Computed values

Compound & Symmetry & System & Method & Remark & Surface energy γ [J/m²] \\
\hline
TiRb$_{2}$Br$_{4}$I$_{2}$ & C2/m, #12 & (110) surface plane, 12.4 Å thick & HSE06 & - & 0.04 \\
Rh2CuAl3 & P4/mmm & (101) surface, 11.2 Å film & PET-OMat-S (machine-learned potential) & - & 1.98 \\
PtTi$_{6}$Ge$_{2}$ & P-62m, #189 & (10-10) surface plane, 6.2 Å thick & r2SCAN+SOC & doubtful: it includes the strain energy of another functional's geometry & 2.20 \\
PdLaSb$_{2}$ & P4/nmm, #129 & (100) surface plane, 8.9 Å thick & PBEsol & - & 0.93 \\
Zr$_{8}$NO$_{2}$ & P-3m1, #164 & (10-10) surface plane, 5.8 Å thick & SevenNet-0 (machine-learned potential) & - & 1.20 \\
SnAg$_{2}$Y$_{2}$ & P4/mbm, #127 & (100) surface plane, 7.6 Å thick & HSE06 & doubtful: it includes the strain energy of another functional's geometry & 1.01 \\
ZnPtIrZr & I-4m2, #119 & (100) surface plane, 6.1 Å thick & PBEsol & - & 2.32 \\
cattierite (CoS$_{2}$) & - & (001) surface plane, 10.8 Å thick & PBEsol & - & 0.52 \\
Hg$_{2}$CdS$_{2}$Se & Cmc2$_{1}$, #36 & (010) surface plane, 10.9 Å thick & r2SCAN+SOC & doubtful: it includes the strain energy of another functional's geometry & 0.24 \\
Mg2Pb2Se3Te & P1 & (010) surface, 10.4 Å film & MS1 & doubtful: it includes the strain energy of another functional's geometry & 0.39 \\
GdKTe$_{4}$ & P4/nbm, #125 & (100) surface plane, 6.7 Å thick & PBEsol & - & 0.44 \\
Rh$_{3}$MnZr$_{4}$ & P4/mmm, #123 & (110) surface plane, 4.6 Å thick & HSE06 & doubtful: it includes the strain energy of another functional's geometry & 1.84 \\
InCuAgMg & F-43m, #216 & (110) surface plane, 9.2 Å thick & PET-OMat-S (machine-learned potential) & doubtful: the cells may differ in a second way, such as a distortion that only some of them made, so their differences needn't come from the stated change & 0.69 \\
La2Cu2O5 & Pbam & (010) surface, 5.2 Å film & LDA & doubtful: it includes the strain energy of another functional's geometry & 0.88 \\
CuIr$_{2}$Sc$_{3}$ & P4/mmm, #123 & (110) surface plane, 8.9 Å thick & r²SCAN & - & 1.68 \\
BaAu3Si & R3m & (11-20) surface, 16.9 Å film & r2SCAN+SOC & doubtful: it includes the strain energy of another functional's geometry & 0.83 \\